{"formula": "Zr2PdBi3", "sg": "P-4m2, No. 115", "xc": "r2SCAN", "crystallographic density Dx [g/cc]": 10.44, "mean NN distance [Å]": 2.996, "unit cell dimension a [Å]": 4.079, "c-axis lattice parameter [Å]": 8.755, "average distance from the Bi site to its first coordination shell [Å]": 3.034}
{"formula": "Ti3Te2", "sg": "I4/mmm, No. 139", "xc": "rVV10", "remark": "without LO-TO splitting", "highest optical phonon frequency at Γ [cm-1]": 277}
{"formula": "hexagonal tungsten disilicide", "sg": "P6222, No. 180", "case": "uniaxially strained by +0.5% along [1-100]", "xc": "PBEsol", "energy difference ΔE with respect to the unstrained lattice [meV per atom]": 0.407, "tension-positive uniaxial stress [GPa]": 1.948}
{"formula": "ZnAlAsS", "sg": "R3m", "xc": "PET-OMat-S (machine-learned potential)", "ΔEf [eV/atom]": -0.7}
{"formula": "GaPOS3", "sg": "P1", "case": "+2.4% uniaxial strain along [001], other dimensions held", "xc": "r2SCAN", "frequency of the lowest Γ-point optical mode (negative values denote imaginary frequencies) [cm-1]": 90.44, "mean clamped-ion dielectric constant": 4.347, "long-wavelength refractive index n∞ averaged over polarisation directions": 2.085}
{"formula": "Ga2TaSbO8", "sg": "Cmmm, No. 65", "xc": "SevenNet-l3i5 (machine-learned potential)", "frequency of the lowest Γ-point optical mode (negative values denote imaginary frequencies) [cm-1]": 86.60}
{"formula": "In2AlP2As", "sg": "Cm", "xc": "r2SCAN", "mean In–neighbor distance (4 nearest neighbors) [Å]": 2.569}
{"formula": "K2GeSeTe", "sg": "P21/m, No. 11", "xc": "PBEsol", "remark": "doubtful", "ε(0)": 13}
{"formula": "InGa3AlSb5", "sg": "R3m, No. 160", "case": "under biaxial strain of +2% in the (0001) plane", "xc": "r2SCAN", "out-of-plane strain normal to (0001) [%]": -0.952}
{"formula": "PdAuSn", "sg": "F-43m, No. 216", "xc": "GAM", "mean atomic volume [Å3/atom]": 23}
{"formula": "Mg4NbO5", "sg": "I4/m, No. 87", "xc": "PBEsol", "near-Fermi-level density of states (DOS, window half-width ≈ 0.4 eV) [states/eV per atom]": 0.415}
{"formula": "TiSe2I2", "sg": "C2/m", "xc": "r2SCAN+D3(BJ)", "remark": "doubtful", "direction-averaged hole mass mh (harmonic mean) [m0]": 1.708}
{"formula": "kesterite BeCu2SnS4", "xc": "PBEsol+D3(BJ)", "calculated band-gap energy [eV]": 0.6}
{"formula": "TaPd2P2", "sg": "P-3m1", "xc": "HSE06", "remark": "without LO-TO splitting", "highest optical phonon frequency at Γ [cm-1]": 347}
{"formula": "MgZrN2", "sg": "R-3m, No. 166", "case": "under biaxial strain of -1% in the (0001) plane", "xc": "LC-ωPBE", "calculated band-gap energy [eV]": 6.8}
{"formula": "InSiS3", "sg": "P-31m, No. 162", "xc": "PET-OMat-S+D3(BJ) (machine-learned potential)", "remark": "without LO-TO splitting", "highest optical phonon frequency at Γ [cm-1]": 609}
{"formula": "HfAsBi", "sg": "P4/nmm", "xc": "TPSS", "near-Fermi-level density of states (DOS, window half-width ≈ 0.2 eV) [states/eV per atom]": 0.230}
{"formula": "Nb5Ge", "sg": "Cmmm, No. 65", "xc": "PET-MAD-S 1.6 (machine-learned potential)", "modulus of rigidity (Hill average) [GPa]": 46.92, "modulus of elasticity (Hill average) [GPa]": 127.5, "frequency of the highest optical mode at Γ in the computed cell [cm-1]": 241.5, "Poisson's ratio (Voigt–Reuss–Hill average)": 0.358, "speed of sound (longitudinal, polycrystalline) [km/s]": 5.005, "transverse sound velocity vt of the polycrystalline aggregate [km/s]": 2.351}
{"formula": "Ga2MoWO8F2", "sg": "P-4m2, No. 115", "xc": "HSE06", "calculated band-gap energy [eV]": 4.8}
{"formula": "LiSnAs", "sg": "P63mc, No. 186", "xc": "PBEsol", "remark": "without LO-TO splitting", "highest optical phonon frequency at Γ [cm-1]": 266}
{"formula": "In3Al2N2P3", "sg": "R3m", "case": "+2.4% uniaxial strain along [1-100]", "xc": "PET-OMAD-S (machine-learned potential)", "mean atomic volume [Å3/atom]": 19}
{"formula": "ZnCd2Se3", "sg": "I212121", "xc": "rSCAN", "remark": "doubtful: it includes the strain energy of another functional's geometry", "mixing enthalpy with respect to P6222 ZnSe and P6222 CdSe [meV per atom]": 11.93}
{"formula": "Ag2TeI6", "sg": "R-3, No. 148", "xc": "HSE06+D3(BJ)", "calculated Eg (direct) [eV]": 2.161, "modulus of rigidity (Hill average) [GPa]": 9.68, "modulus of elasticity (Hill average) [GPa]": 25.24, "stiffness matrix element C11 [GPa]": 39.70, "stiffness matrix element C12 [GPa]": 16.91, "stiffness matrix element C13 [GPa]": 13.62}
{"formula": "columbite titanium dioxide", "case": "applied [001]–[100] shear of +3.6%", "experiment": "unstrained TiO2 (phase not stated): refractive index = 2.9 (at 488 nm, 298 K); unstrained TiO2 (rutile, P42/mnm): electronic permittivity = 7.3 (square of refractive index)", "xc": "r2SCAN", "frequency of the lowest Γ-point optical mode (negative values denote imaginary frequencies) [cm-1]": 145.5, "mean clamped-ion dielectric constant": 6.702, "long-wavelength refractive index n∞ averaged over polarisation directions": 2.589}